BaCoZn2Ge (space group P4/mmm)
functional: r²SCAN
logarithmic derivative of the magnetic moment with respect to volume: 2.77
bulk modulus (K): 66.7 GPa